We ran r²SCAN+rVV10 on Y2SnSe4 in C2/m and found that its 1D u<sub>rms</sub>(Y) at 0 K is 0.043 Å, its 1D u<sub>rms</sub>(Sn) at 0 K is 0.048 Å and its 1D u<sub>rms</sub>(Se) at 0 K is 0.045 Å.
We ran r2SCAN on Sr<sub>2</sub>GaGeN in P2<sub>1</sub>/m and found that its 1D u<sub>rms</sub>(Sr) at 0 K is 0.043 Å, its 1D u<sub>rms</sub>(Ga) at 0 K is 0.042 Å, its 1D u<sub>rms</sub>(Ge) at 0 K is 0.045 Å and its 1D u<sub>rms</sub>(N) at 0 K is 0.064 Å.
We ran r2SCAN on IrWO6 in P21/c and found that its 1D u<sub>rms</sub>(Ir) at 0 K is 0.024 Å, its 1D u<sub>rms</sub>(W) at 0 K is 0.028 Å and its 1D u<sub>rms</sub>(O) at 0 K is 0.055 Å.
When AlAsO<sub>4</sub> in I-4 is calculated with r2SCAN, the 1D u<sub>rms</sub>(Al) at 0 K is 0.048 Å, the 1D u<sub>rms</sub>(As) at 0 K is 0.039 Å and the 1D u<sub>rms</sub>(O) at 0 K is 0.064 Å.
We ran r2SCAN on Cs<sub>4</sub>CaMg<sub>3</sub>F<sub>12</sub> in R-3m and found that its 1D u<sub>rms</sub>(Cs) at 0 K is 0.044 Å, its 1D u<sub>rms</sub>(Ca) at 0 K is 0.047 Å, its 1D u<sub>rms</sub>(Mg) at 0 K is 0.051 Å and its 1D u<sub>rms</sub>(F) at 0 K is 0.067 Å.
When LiAg3O2 in Ibam is calculated with r2SCAN, the 1D u<sub>rms</sub>(Li) at 0 K is 0.085 Å, the 1D u<sub>rms</sub>(Ag) at 0 K is 0.045 Å and the 1D u<sub>rms</sub>(O) at 0 K is 0.060 Å.
When ZnS in P3m1 is calculated with r2SCAN, the 1D u<sub>rms</sub>(Zn) at 0 K is 0.047 Å and the 1D u<sub>rms</sub>(S) at 0 K is 0.049 Å.
When MgCdS<sub>2</sub> in Pna2<sub>1</sub> is calculated with r2SCAN, the 1D u<sub>rms</sub>(Mg) at 0 K is 0.060 Å, the 1D u<sub>rms</sub>(Cd) at 0 K is 0.046 Å and the 1D u<sub>rms</sub>(S) at 0 K is 0.054 Å.
When hexagonal LaBr<sub>3</sub> in P6<sub>3</sub>/m is calculated with r²SCAN+rVV10, the 1D u<sub>rms</sub>(La) at 0 K is 0.038 Å and the 1D u<sub>rms</sub>(Br) at 0 K is 0.047 Å.
We ran r2SCAN on Li<sub>2</sub>BeH<sub>4</sub> in P2<sub>1</sub>/c and found that its 1D u<sub>rms</sub>(Li) at 0 K is 0.104 Å, its 1D u<sub>rms</sub>(Be) at 0 K is 0.077 Å and its 1D u<sub>rms</sub>(H) at 0 K is 0.148 Å.
We ran r2SCAN on TaPd5Cu2 in I4/mmm and found that its 1D u<sub>rms</sub>(Ta) at 0 K is 0.031 Å, its 1D u<sub>rms</sub>(Pd) at 0 K is 0.035 Å and its 1D u<sub>rms</sub>(Cu) at 0 K is 0.043 Å.
We ran r²SCAN+rVV10 on BiScSe<sub>3</sub> in P2<sub>1</sub>/m and found that its 1D u<sub>rms</sub>(Bi) at 0 K is 0.039 Å, its 1D u<sub>rms</sub>(Sc) at 0 K is 0.049 Å and its 1D u<sub>rms</sub>(Se) at 0 K is 0.045 Å.
When KY<sub>3</sub>F<sub>10</sub> in Fm-3m is calculated with r2SCAN, the 1D u<sub>rms</sub>(K) at 0 K is 0.068 Å, the 1D u<sub>rms</sub>(Y) at 0 K is 0.035 Å and the 1D u<sub>rms</sub>(F) at 0 K is 0.063 Å.
We ran r2SCAN on ErAl3(BO3)4 in R32 and found that its 1D u<sub>rms</sub>(Er) at 0 K is 0.032 Å, its 1D u<sub>rms</sub>(Al) at 0 K is 0.042 Å, its 1D u<sub>rms</sub>(B) at 0 K is 0.049 Å and its 1D u<sub>rms</sub>(O) at 0 K is 0.052 Å.
When CaMg2S3 in P-3m1 is calculated with r2SCAN, the 1D u<sub>rms</sub>(Ca) at 0 K is 0.049 Å, the 1D u<sub>rms</sub>(Mg) at 0 K is 0.060 Å and the 1D u<sub>rms</sub>(S) at 0 K is 0.051 Å.
We ran r2SCAN on MgZn3S4 in P-43m and found that its 1D u<sub>rms</sub>(Mg) at 0 K is 0.058 Å, its 1D u<sub>rms</sub>(Zn) at 0 K is 0.048 Å and its 1D u<sub>rms</sub>(S) at 0 K is 0.050 Å.
When HgAs2O6 in P-31m is calculated with r2SCAN, the 1D u<sub>rms</sub>(Hg) at 0 K is 0.034 Å, the 1D u<sub>rms</sub>(As) at 0 K is 0.033 Å and the 1D u<sub>rms</sub>(O) at 0 K is 0.053 Å.
We ran r2SCAN on CuCrHfS<sub>4</sub> in Imma and found that its 1D u<sub>rms</sub>(Cu) at 0 K is 0.048 Å, its 1D u<sub>rms</sub>(Cr) at 0 K is 0.042 Å, its 1D u<sub>rms</sub>(Hf) at 0 K is 0.035 Å and its 1D u<sub>rms</sub>(S) at 0 K is 0.048 Å.
We ran r2SCAN on KZnP in P63/mmc and found that its 1D u<sub>rms</sub>(K) at 0 K is 0.063 Å, its 1D u<sub>rms</sub>(Zn) at 0 K is 0.046 Å and its 1D u<sub>rms</sub>(P) at 0 K is 0.055 Å.
We ran r2SCAN on NaSmS<sub>2</sub> in R-3m and found that its 1D u<sub>rms</sub>(Na) at 0 K is 0.073 Å, its 1D u<sub>rms</sub>(Sm) at 0 K is 0.036 Å and its 1D u<sub>rms</sub>(S) at 0 K is 0.052 Å.
When Ca<sub>3</sub>MgSe<sub>4</sub> in P4/mmm is calculated with r²SCAN+rVV10, the 1D u<sub>rms</sub>(Ca) at 0 K is 0.051 Å, the 1D u<sub>rms</sub>(Mg) at 0 K is 0.077 Å and the 1D u<sub>rms</sub>(Se) at 0 K is 0.044 Å.
When Ta<sub>4</sub>AlC<sub>3</sub> in P6<sub>3</sub>/mmc is calculated with r2SCAN, the 1D u<sub>rms</sub>(Ta) at 0 K is 0.026 Å, the 1D u<sub>rms</sub>(Al) at 0 K is 0.053 Å and the 1D u<sub>rms</sub>(C) at 0 K is 0.049 Å.
We ran r²SCAN+rVV10 on CaCl2-type CaBr<sub>2</sub> and found that its 1D u<sub>rms</sub>(Ca) at 0 K is 0.057 Å and its 1D u<sub>rms</sub>(Br) at 0 K is 0.055 Å.
When Ca<sub>2</sub>MgBiSb in Cmc2<sub>1</sub> is calculated with r²SCAN+rVV10, the 1D u<sub>rms</sub>(Ca) at 0 K is 0.058 Å, the 1D u<sub>rms</sub>(Mg) at 0 K is 0.061 Å, the 1D u<sub>rms</sub>(Bi) at 0 K is 0.039 Å and the 1D u<sub>rms</sub>(Sb) at 0 K is 0.039 Å.
We ran r2SCAN on Sm(HCO<sub>2</sub>)<sub>3</sub> in R3m and found that its 1D u<sub>rms</sub>(Sm) at 0 K is 0.032 Å, its 1D u<sub>rms</sub>(H) at 0 K is 0.148 Å, its 1D u<sub>rms</sub>(C) at 0 K is 0.062 Å and its 1D u<sub>rms</sub>(O) at 0 K is 0.065 Å.
We ran r2SCAN on MgMnCr4Se8 in F-43m and found that its 1D u<sub>rms</sub>(Mg) at 0 K is 0.057 Å, its 1D u<sub>rms</sub>(Mn) at 0 K is 0.047 Å, its 1D u<sub>rms</sub>(Cr) at 0 K is 0.042 Å and its 1D u<sub>rms</sub>(Se) at 0 K is 0.041 Å.
We ran r2SCAN on eta′-Cu<sub>6</sub>Sn<sub>5</sub> and found that its 1D u<sub>rms</sub>(Cu) at 0 K is 0.047 Å and its 1D u<sub>rms</sub>(Sn) at 0 K is 0.039 Å.
When Ca<sub>2</sub>VN<sub>3</sub> in C2/c is calculated with r2SCAN, the 1D u<sub>rms</sub>(Ca) at 0 K is 0.049 Å, the 1D u<sub>rms</sub>(V) at 0 K is 0.036 Å and the 1D u<sub>rms</sub>(N) at 0 K is 0.060 Å.
We ran r2SCAN on Ga<sub>2</sub>SbP in I-42d and found that its 1D u<sub>rms</sub>(Ga) at 0 K is 0.043 Å, its 1D u<sub>rms</sub>(Sb) at 0 K is 0.037 Å and its 1D u<sub>rms</sub>(P) at 0 K is 0.048 Å.
When Bi<sub>2</sub>W<sub>3</sub>O<sub>10</sub>(TeO<sub>3</sub>)<sub>2</sub> in C2/c is calculated with r2SCAN, the 1D u<sub>rms</sub>(Bi) at 0 K is 0.033 Å, the 1D u<sub>rms</sub>(W) at 0 K is 0.028 Å, the 1D u<sub>rms</sub>(Te) at 0 K is 0.035 Å and the 1D u<sub>rms</sub>(O) at 0 K is 0.060 Å.
We ran r2SCAN on Gd3Cu3Sb4 in I-43d and found that its 1D u<sub>rms</sub>(Gd) at 0 K is 0.036 Å, its 1D u<sub>rms</sub>(Cu) at 0 K is 0.045 Å and its 1D u<sub>rms</sub>(Sb) at 0 K is 0.035 Å.
When ZnS<sub>2</sub>O<sub>6</sub>F<sub>2</sub> in P-3 is calculated with r²SCAN+rVV10, the 1D u<sub>rms</sub>(Zn) at 0 K is 0.047 Å, the 1D u<sub>rms</sub>(S) at 0 K is 0.046 Å, the 1D u<sub>rms</sub>(O) at 0 K is 0.065 Å and the 1D u<sub>rms</sub>(F) at 0 K is 0.070 Å.